DFT results

At the HSE06+rVV10 on r2SCAN+rVV10 geometries level, Cr adatom on freestanding h-BN monolayer with a one-ring, six-atom pore, 6 rim atoms each bonded to one H (remark: the same calculation in r2SCAN+rVV10 missed its lab check) shows a binding energy (at its deepest site, against the free atom, positive if bound) of 0.23 eV, an energy relative to the free atom (at the transition state for passing through) of 0.96 eV, an energy relative to an adatom on the pristine sheet (at its deepest site) of -0.04 eV and an energy relative to an adatom on the pristine sheet (at the transition state for passing through) of 1.15 eV.
According to CCSD(T)//ωB97X-D3(BJ), the gas-phase ion-pair process e⁻ + B(NH2)2 → B(NH2)⁺ + NH2⁻ + e⁻ (remark: not checked against measurements) has a thermochemical threshold energy at 0 K of 12.14 eV.
At the BEEF-vdW on rescaled rev-vdW-DF2 geometries level, Ti substituting for one Al atom in the top layer of Al/Ni-terminated NiAl(110) (remark: the same calculation in rev-vdW-DF2 missed its lab check on pure metals) shows a substitution energy (Ti taken from solid Ti, Al returned to solid Al) of 0.54 eV and a segregation energy (from the like site 4.2 Å deep, negative if this site is favored) of 0.05 eV.
At the r2SCAN+rVV10 level, the reaction Si-H + NH3 → Si-NH2 + H2 of one molecule with one Si-H bond in amorphous SiCN:H dielectric whose H atomic fraction is 21% (represented by Si46N32C26H28) (at one 1.47 Å bond picked as typical, with the attacked Si bonded to 1 H, 2 N and 1 C, and the leaving H to 1 Si, in the product) (remark: the glass is a bond-switching model) shows a Bader charge of the attacked Si of 2.94 e and a Bader charge of the molecule's N of -1.69 e.
At the ωB97M-V//r2SCAN+rVV10 level, the reaction La* + 3 F* + 2 C2H6(g) → La vacancy + LaF(C2H5)2(g) + 2 HF(g) at a top La atom (originally bonded to 9 F) on (0001) LaF3 surface (A = 1.33 nm² per surface cell) (remark: r2SCAN+rVV10 missed its lab check on which materials etch) shows an overall reaction energy per atom removed of 12.07 eV.
According to rev-vdW-DF2//r2SCAN+rVV10, (cyclopentadienyl)tris(dimethylamido)hafnium adsorbed on a full inhibitor layer of benzotriazole (bound by benzotriazole + OH* → C6H4N3* + H2O; 2.1 per nm²), less one molecule per cell, on amorphous SiO2 with 4.1 OH per 100 Å² of surface (slab cell with a surface area of 1.45 nm²) (remark: not checked against measurements; one patch of a glass that a learned potential made; the reference layer relaxed to a lower form; the slab has a lower form) has a molecular adsorption energy (negative if bound) of -0.87 eV.
According to PBEsol ΔSCF on r2SCAN+rVV10 geometries, a surface Ta atom (bonded to 5 N, and to Cl of the adsorbate; 0.7 Å below the adsorbate-free surface's top heavy atom; one of 2 alike) beside intact adsorbed MoO2Cl2 on distorted, bare (100) slab of cubic TaN (adsorbed at a surface density of 0.65 × 10¹⁴ per cm²) (remark: its lab check passed, but had no case like this; the thin slab distorts; the surface is metastable, as it has a lower form; the slab is probably too thin, so it may be 0.4 eV off; its calibration, in a metal, may not carry over) has a core-level Ta 4f7/2 binding energy (from the Fermi level, calibrated to one measured line) of 23.93 eV.
According to r²SCAN, fluorine substituting for oxygen in amorphous indium gallium zinc oxide (In:Ga:Zn = 2:3:1) (O site with Ga–O = 1.87 Å and In–O = 2.12, 2.14 Å before defect formation, E_F = E_CBM, chemical potentials from ½F2 and ½O2) (remark: a learned potential made the glass; not checked against measurements; one site in one model; in a larger cell the conduction band may take its electrons; includes a lasting rearrangement of the glass) has a formation energy (charge -1) of -0.41 eV.
At the r²SCAN level, Zn_Ga in alpha-Ga2O3 (q = -1) shows a displacement of Zn from the lattice site of 0.13 Å.
According to rev-vdW-DF2//r2SCAN+rVV10, the reaction ethanedithiol → C2H5S2* + H* (by S-H scission, on the surface's metal atoms; ethanedithiol = 1,2-ethanedithiol) on clean TiN(100) surface (slab cell with a surface area of 1.16 nm²) (remark: not checked against measurements) has a reaction energy (from the separated reactants to the adsorbed products) of -1.32 eV.
At the r²SCAN level, the 108 O atoms in am-In2O3 (defect-free, melt-quenched sample 2) (remark: such values missed their lab check; a learned potential made the glass) shows a mean size of the quadrupole coupling C_Q of ¹⁷O (over all) of 3.32 MHz, a mean size of the quadrupole coupling C_Q of ¹⁷O (over the 45 bonded to 3 metals) of 4.77 MHz and a mean size of the quadrupole coupling C_Q of ¹⁷O (over the 62 bonded to 4 metals) of 2.28 MHz.
At the r2SCAN+rVV10 level, the reaction In(CH3)3(g) + H* → In(CH3)2* + CH4(g) (exchange with a surface group; the molecule's C atom bonds to the surface group's H atom, and the rest of the molecule stays on the surface) at a surface N atom on H/AlN(000-1) (three-quarters of the surface atoms H-terminated, A = 1.00 nm² per cell) shows a C-H distance at the transition state (a bond that the reaction forms) of 1.32 Å, a In-C distance at the transition state (a bond that the reaction breaks) of 2.54 Å, a N-H distance at the transition state (a bond that the reaction breaks) of 1.47 Å and a lower bound on the transition state's imaginary frequency of 1173 cm-1.